DFT results

compound; system; theory; remark; distance between the attacked Al and the leaving N [Å]; internuclear distance r between the attacked aluminum and the nitrogen of the attacking molecule [Å]; distance between the N of the molecule and the transferred H [Å]; r(leaving N···transferred H) [Å]
Al3O3N in the amorphous state; reaction Al-N + NH3 → Al-NH2 + H-N of one molecule with one Al-N bond, at one 1.92 Å bond picked as typical, with the attacked Al bonded to 2 O and 2 N, and the leaving N to 4 Al at angles of 100°, 101° and 113° to the bond, at the transition state; r2SCAN+rVV10; "a learned potential made the glass; other bonds change too"; 2.15; 2.21; 1.54; 1.11